First-principles data

* C17H15NO5 (P-1): r2SCAN+rVV10 2p-projected electron count per N site in the occupied bands 1.9, band center ε_2p − E_VBM of occupied N states -7.65 eV
* Pd5AuTe (P4/mmm): r2SCAN 5p-projected electron count per Te site in the occupied bands 3.9, Te 5p-band center vs. E_F (occupied states) -5.15 eV
* NiRuSbO6 (P-31c): r2SCAN+U 5p-projected electron count per Sb site in the occupied bands 1.0, band center ε_5p − E_VBM of occupied Sb states -5.38 eV, 2p-projected electron count per O site in the occupied bands 4.9, band center ε_2p − E_VBM of occupied O states -3.33 eV
* La2PtSe (R-3m): r2SCAN+rVV10 4p-projected electron count per Se site in the occupied bands 4.6, Se 4p-band center vs. E_F (occupied states) -3.76 eV
* RbGeVSe3 (P21/m): r2SCAN+rVV10 4p-projected electron count per Rb site in the occupied bands 6.0, band center ε_4p − E_VBM of occupied Rb states -12.05 eV, 4s-projected electron count per Ge site in the occupied bands 1.6, band center ε_4s − E_VBM of occupied Ge states -7.99 eV, 4p-projected electron count per Ge site in the occupied bands 2.3, 3d-projected electron count per V site in the occupied bands 3.7
* double perovskite Y2CoRuO6: r2SCAN+U 2p-projected electron count per O site in the occupied bands 5.0, band center ε_2p − E_VBM of occupied O states -4.15 eV
* B33 HfPt (Cmcm): r2SCAN 5d-projected electron count per Hf site in the occupied bands 2.9, Hf 5d-band center vs. E_F (occupied states) -3.00 eV, 5d-projected electron count per Pt site in the occupied bands 8.8, Pt 5d-band center vs. E_F (occupied states) -4.22 eV
* Mg2NiRhP2 (Ibam): r2SCAN 3d-projected electron count per Ni site in the occupied bands 8.9, Ni 3d-band center vs. E_F (occupied states) -2.46 eV, 4d-projected electron count per Rh site in the occupied bands 8.5, Rh 4d-band center vs. E_F (occupied states) -3.45 eV, 3p-projected electron count per P site in the occupied bands 4.3, P 3p-band center vs. E_F (occupied states) -4.57 eV
* Zr5Sn2Si2 (Cmce): r2SCAN 3p-projected electron count per Si site in the occupied bands 2.9, Si 3p-band center vs. E_F (occupied states) -3.09 eV
* VCrIrSi (F-43m): r2SCAN 3p-projected electron count per Si site in the occupied bands 2.9, Si 3p-band center vs. E_F (occupied states) -5.15 eV
* Sr4As2N (I4/mmm): r2SCAN+rVV10 4s-projected electron count per As site in the occupied bands 1.8, As 4s-band center vs. E_F (occupied states) -8.92 eV, 4p-projected electron count per As site in the occupied bands 4.8, As 4p-band center vs. E_F (occupied states) -0.78 eV, 2p-projected electron count per N site in the occupied bands 4.6, N 2p-band center vs. E_F (occupied states) -1.32 eV
* Sr3RhAmO6 (R-3c): r2SCAN 4d-projected electron count per Rh site in the occupied bands 7.3, band center ε_4d − E_VBM of occupied Rh states -3.43 eV, 6d-projected electron count per Am site in the occupied bands 1.3, band center ε_6d − E_VBM of occupied Am states -4.28 eV, 5f-projected electron count per Am site in the occupied bands 6.3, band center ε_5f − E_VBM of occupied Am states -0.64 eV